iron iridium silicide FeIr4Si2 in R-3m, No. 166 / BLYP / net magnetic moment μ: 0.55 Bohr magnetons per atom
MoTlOCl4 in C2, +1% uniaxial strain along [001] / rev-vdW-DF2 / net magnetic moment μ: 0.14 Bohr magnetons per atom
intermetallic VFeCoPd in Pmmm, No. 47 / PBEsol+SOC (remark: doubtful) / net magnetic moment μ: 0.46 Bohr magnetons per atom
intermetallic Co7Pd in Imm2, No. 44 / r2SCAN / net magnetic moment μ: 1.63 Bohr magnetons per atom
BaFe2P4O14 in C2/c / r2SCAN (remark: not the ground state) / net magnetic moment μ: 0.48 Bohr magnetons per atom
Mn2Rh3Sb in P-3m1, +3% biaxial strain in the (0001) plane / mBEEF / net magnetic moment μ: 1.67 Bohr magnetons per atom
Sr2Fe2O5 in Pbcm / SOGGA11 / net magnetic moment μ: 0.92 Bohr magnetons per atom
NpAsTe in P4/nmm, +2% uniaxial strain along [001] / r2SCAN / net magnetic moment μ: 1.19 Bohr magnetons per atom
intermetallic TaCo5 in P-62m, No. 189, in the TaCu5 lattice / MS-B86bl / net magnetic moment μ: 1.08 Bohr magnetons per atom
intermetallic PrLi2In in Fm-3m, No. 225 / r2SCAN / net magnetic moment μ: 0.56 Bohr magnetons per atom
iron gallium silicide Fe2GaSi in P4/mmm, No. 123 / WC / net magnetic moment μ: 0.01 Bohr magnetons per atom
FeNbF6 in Fm-3m, at 3 GPa / rVV10 / net magnetic moment μ: 0.38 Bohr magnetons per atom
VPtSe3Te in Cm, No. 8 / rev-vdW-DF2 / net magnetic moment μ: 0.14 Bohr magnetons per atom
Co2Ni9As in P4/mmm, -1.6% biaxial strain in the (001) plane / v2-sregTM / net magnetic moment μ: 0.71 Bohr magnetons per atom
vanadium thallium fluoride VTl2F4 in I4/mmm, No. 139 / PBEsol / net magnetic moment μ: 0.40 Bohr magnetons per atom
intermetallic Pt2NiZn in Pmmm, No. 47, FM spin arrangement / LDA / net magnetic moment μ: 0.21 Bohr magnetons per atom
intermetallic FeCoAl2 in P4/mmm, No. 123 / LDA+SOC / net magnetic moment μ: 0.10 Bohr magnetons per atom
cobalt bismuth oxide Co3BiO8 in R-3m, No. 166, under 20 GPa pressure / v2-sregTM / net magnetic moment μ: 0.17 Bohr magnetons per atom
intermetallic CrAl in Fd-3m, No. 227 / LDA / net magnetic moment μ: 0.00 Bohr magnetons per atom
intermetallic MgMnRu2 in R-3m, No. 166, +3% biaxial strain parallel to (0001) / BEEF-vdW / net magnetic moment μ: 0.00 Bohr magnetons per atom
intermetallic TiCoCuNi in F-43m, No. 216, in the TiCoCuAl lattice / r2SCAN+SOC (remark: doubtful) / net magnetic moment μ: 0.27 Bohr magnetons per atom
Ni7Cu2 in P-31m / HSE06 (remark: doubtful: the cell isn't fully relaxed) / net magnetic moment μ: 0.68 Bohr magnetons per atom
cerium gallate in R-3c, No. 167 / PBEsol / net magnetic moment μ: 0.20 Bohr magnetons per atom
FePtPdCu in F-43m / SCAN+rVV10 / net magnetic moment μ: 0.98 Bohr magnetons per atom
intermetallic Mn5Sn6 in Immm, No. 71 / r2SCAN (remark: not the ground state; doubtful: it relaxed to a cell whose proportions differ from the given one's by over 8%) / net magnetic moment μ: 1.83 Bohr magnetons per atom
cobalt ruthenium antimonide CoRu2Sb in Fm-3m, No. 225, ε_biax = +3% in the (111) plane, all other strains zero / PBEsol / net magnetic moment μ: 0.70 Bohr magnetons per atom
iron cobalt chromium oxide Fe3CoCr8O16 in P-4m2, No. 115 / PBE+U / net magnetic moment μ: 0.32 Bohr magnetons per atom
CuGeF6 in R-3, No. 148 / HSE06 / net magnetic moment μ: 0.12 Bohr magnetons per atom
double perovskite LiLa2RuO6 / TASK / net magnetic moment μ: 0.30 Bohr magnetons per atom
triiron boride in Pnma, No. 62, ε_biax = +2% in the (010) plane, all other strains zero / PBEsol / net magnetic moment μ: 1.43 Bohr magnetons per atom
sodium indium nickel fluoride Na2InNiF8 in P2/m, No. 10, in the Ag2InNiF8 lattice / HSE06 / net magnetic moment μ: 0.08 Bohr magnetons per atom
scandium manganese chloride ScMnCl5 in C2/c, No. 15, 90° spiral magnetic order / LDA+U (remark: doubtful: it relaxed to a cell whose proportions differ from the given one's by over 8%) / net magnetic moment μ: 0.00 Bohr magnetons per atom